Calculated properties

CuInP₂S₆-type monolayer of CuInP₂Se₆, ε_biaxial = +4%, nonpolar geometry using the polar state's lattice vectors
functional: r2SCAN+rVV10
remark: not checked against measurements
relative energy with respect to the polar structure: 234.68 meV per 10-atom cell

CuInP₂S₆-type monolayer of CuGaP₂Se₆, with the ferroelectric distortion removed, cell fully relaxed
functional: r2SCAN+rVV10
remark: not checked against measurements
relative energy with respect to the polar structure: 65.67 meV per 10-atom cell

CuInP₂S₆-type monolayer of AgGaP₂S₆, with the ferroelectric distortion removed, cell fully relaxed
functional: DFT (LDA)
remark: not checked against measurements; it has no polar well
relative energy with respect to the polar structure: 0.0 meV per 10-atom cell